First-principles data

Calculations on a neutral Hf interstitial in HfLi2F6 in P-31m (27-atom cell, from the pure elements) with MS2 (remark: doubtful: it includes the strain energy of another functional's geometry) yield an E_form of 4.85 eV.
Calculations on a neutral O monovacancy in SnO2 in P3221 (27-atom cell, Sn-rich) with PET-OMAD-S (machine-learned potential) yield an E_form of 0.21 eV.
Calculations on a neutral Sb-on-In antisite defect (next to 4 As) in In3As2Sb in P3m1 (24-atom cell, from the pure elements) with PBE+D3 (remark: doubtful: it includes the strain energy of another functional's geometry) yield an E_form of 1.37 eV.
Calculations on a neutral Pt-on-Se antisite defect in CdI2-type PtSe2 (27-atom cell, Pt-rich) with PBEsol yield an E_form of 0.15 eV.
Calculations on a neutral Ta monovacancy in TaN in P-3m1 (36-atom cell, N-rich) with SevenNet-0 (machine-learned potential) yield an E_form of -1.25 eV.
With AM05, we obtain for a neutral P monovacancy (next to 2 Al and 2 In) in AlIn2P2Sb in Imm2 (30-atom cell, from the pure elements) (remark: doubtful: it includes the strain energy of another functional's geometry) an E_form of 2.99 eV.
With PBEsol, we obtain for a neutral Sb-on-As antisite defect in GaInAsSb in Pmm2 (32-atom cell, from the pure elements) an E_form of 0.25 eV.
Calculations on a neutral Zr vacancy in Zr3O in P6322 (24-atom cell, Zr-rich) with PBE (remark: doubtful: it includes the strain energy of another functional's geometry) yield an E_form of 2.38 eV.
Calculations on a neutral Te monovacancy in Cd3SeTe2 in C2 (24-atom cell, from the pure elements) with r²SCAN (remark: doubtful: it includes the strain energy of another functional's geometry) yield an E_form of 2.40 eV.
Calculations on a neutral Pb monovacancy in CdPbPF in P4/nmm (32-atom cell, from the pure elements) with rVV10 yield an E_form of 1.70 eV.
With PET-OMat-S+D3(BJ) (machine-learned potential), we obtain for a neutral Ga monovacancy (site 4 of 7) in Ga7InSe8 in P1 (32-atom cell, from the pure elements) an E_form of 2.16 eV.
With vdW-DF2, we obtain for a neutral Mg-on-Cu antisite defect in Cu2Mg in Fd-3m (24-atom cell, Cu-rich) (remark: doubtful: it includes the strain energy of another functional's geometry) an E_form of 1.15 eV.
Calculations on a neutral N vacancy (site 1 of 4) in GeSi2N4 in Cc (28-atom cell, from the pure elements) with MACE-MPA-0 (machine-learned potential) yield an E_form of 3.28 eV.
With PBE, we obtain for a neutral Li monovacancy in ferroelectric NbLiO3 (40-atom cell, from the pure elements) an E_form of 5.04 eV.
With r2SCAN+D3(BJ), we obtain for a neutral As monovacancy (site 1 of 2) in In5As2Sb3 in Cm (30-atom cell, from the pure elements) (remark: doubtful: it includes the strain energy of another functional's geometry) an E_form of 2.65 eV.
With MACE-MPA-0 (machine-learned potential), we obtain for a neutral O monovacancy (site 6 of 10) in In4AsPO10 in P1 (32-atom cell, from the pure elements) an E_form of 4.49 eV.
Calculations on a neutral Gd interstitial in GdSb in Fm-3m (32-atom cell, Sb-rich) with PBEsol yield an E_form of 5.48 eV.
Calculations on a neutral O monovacancy (next to 1 Ge, 1 Hf and 1 Ti) in TiHfGe2O8 in Immm (36-atom cell, from the pure elements) with SevenNet-l3i5 (machine-learned potential) yield an E_form of 4.75 eV.
Calculations on a neutral N monovacancy (site 5 of 6) in Sc5GaN6 in Pm (24-atom cell, from the pure elements) with r²SCAN yield an E_form of 3.11 eV.
With MACE-MPA-0 (machine-learned potential), we obtain for a neutral Sn monovacancy (site 6 of 6) in Sn6Ge3Si5 in P1 (28-atom cell, from the pure elements) an E_form of 0.50 eV.
Calculations on a neutral O monovacancy in rock-salt MgO (54-atom cell, Mg-rich) with PBEsol yield an E_form of 1.25 eV.
With AM05, we obtain for a neutral C vacancy (site 2 of 3) in Pb2Si3C5 in C2 (30-atom cell, from the pure elements) (remark: doubtful: it includes the strain energy of another functional's geometry) an E_form of 0.86 eV.
Calculations on a neutral O interstitial in NbTaY2O8 in C2 (24-atom cell, from the pure elements) with r²SCAN yield an E_form of 1.51 eV.
With MACE-MPA-0 (machine-learned potential), we obtain for a neutral Sn-on-Se antisite defect in rock-salt SnSe (32-atom cell, Sn-rich) an E_form of 0.59 eV.
With MS2, we obtain for a neutral As monovacancy (site 2 of 2) in Al4PAs2Sb in R3m (32-atom cell, from the pure elements) (remark: doubtful: it includes the strain energy of another functional's geometry) an E_form of 4.07 eV.
Calculations on a neutral Ge vacancy (site 7 of 7) in Ge7Si5 in P1 (24-atom cell, Si-rich) with vdW-DF (remark: doubtful: it includes the strain energy of another functional's geometry) yield an E_form of 1.84 eV.
Calculations on a neutral Ge monovacancy in GeSi3 in Pmma (32-atom cell, Si-rich) with PET-OMAD-S (machine-learned potential) yield an E_form of 3.21 eV.
With PET-OMat-S (machine-learned potential), we obtain for a neutral Zn monovacancy in ZnSiPAs in R3m (28-atom cell, from the pure elements) an E_form of 2.46 eV.
With PBE+D3(BJ), we obtain for a neutral In vacancy in InAlN2 in R-3m (under -0.5% of biaxial strain in the (0001) plane (on the ordered crystal's own axes), 28-atom cell, from the pure elements) (remark: doubtful: it includes the strain energy of another functional's geometry) an E_form of 3.27 eV.
With PBE, we obtain for a neutral Li-on-Sn antisite defect in Sn4RuLi in I4/mcm (24-atom cell, from the pure elements) an E_form of 0.44 eV.
Calculations on a neutral N monovacancy (site 5 of 8) in GeSi5N8 in Pm (28-atom cell, from the pure elements) with PET-OMat-S (machine-learned potential) yield an E_form of 4.98 eV.
Calculations on a neutral Be monovacancy (site 1 of 2) in MnBe2 in P63/mmc (36-atom cell, Be-rich) with rVV10 (remark: doubtful: it includes the strain energy of another functional's geometry) yield an E_form of 1.95 eV.